formula, case, functional, result
c-boron nitride, partner: Ag(001), PBEsol, work of adhesion to Ag(001) by PBEsol 0.28 J/m²
zinc-blende AgI (110)/cubic CeO2 (110), -, r²SCAN+rVV10, work of separation 0.516 J/m²; shortest distance across 2.24 Å; interface dipole 2.03 eV
"Fm-3m Pt(111) on Fm-3m Cu(111), fit 2", -, r²SCAN+rVV10, work of separation 4.09 J/m²; shortest distance across 2.42 Å; contact potential 0.853 eV
rhombohedral Al2O3 (01-12)/low-BaSi2O5 (100), -, r²SCAN+rVV10, work of separation 0.771 J/m²; shortest distance across 1.88 Å; interface dipole 3.30 eV